{"compound": "Si vacancy on the Si-terminated (011) surface of MnP-type NiSi", "system": "most stable termination, unreconstructed", "method": "DFT-r2SCAN", "remark": "not checked against measurements; a lower path may exist", "ν_0 across [100] from the Vineyard formula [THz]": 540, "ν_imag at the saddle point (magnitude), across [100] [THz]": 2.7}